Computed values

At the r²SCAN level, tetragonal CaAgInSi2 (space group I-4m2) (remark: without LO-TO splitting) shows a maximum zone-center phonon frequency (no LO-TO splitting) of 456 cm^-1.